Calculated properties

titanium niobium oxide TiNbO$_4$ [#113], (100) surface plane, 4.8 Å film / r2SCAN (remark: doubtful: it includes the strain energy of another functional's geometry) / surface energy σ 1.08 J/m2
Si$_4$GeC$_3$ [#215], silicon-site gallium, 1 in 16 / PBEsol / substitutional energy 0.93 eV
Be$_4$Se$_3$S [#215], sulfur-site bromine, 1 in 4 / HSE03 (remark: doubtful) / net μ$_{spin}$ per cell 0.250 Bohr magnetons / max. atomic spin moment m$_s$ 0.014 Bohr magnetons
C15 TaCo2 [Fd-3m], Mo substituting for Ta, 12.5% Mo / PBE / DOS within ~0.4 eV of E$_F$ 1.492 states/eV per atom / spin polarization near E$_F$ -11.26 % / max. atomic spin moment m$_s$ 0.367 Bohr magnetons
SnCa3Hf4O12 [Im-3] / PBE (remark: doubtful: it includes the strain energy of another functional's geometry) / enthalpy of formation -3.16 eV/atom
B3C6PN2 [P1] / PBE / m$_h$* (harmonic average over directions) 0.379 m0
strontium gallium nitride Sr$_6$GaN$_5$ [#193] / optB88-vdW / computed widest gap in the density of states around E$_F$ 0.505 eV / computed energy gap between occupied and unoccupied states 0.475 eV
niobium molybdenum nitride NbMoN$_2$ [#156] / r2SCAN / computed VBM–CBM gap 0.00 eV